* non-crystalline ZrF4, reaction Zr(C2H5)2* + 2 F* → Zr vacancy + ZrF2(C2H5)2(g) at a top Zr atom (originally bonded to 6 F), 1.39 nm² surface cell: RPBE//r²SCAN+rVV10 (remark: not checked against measurements; one site of one small amorphous model) desorption energy of the etch product 1.39 eV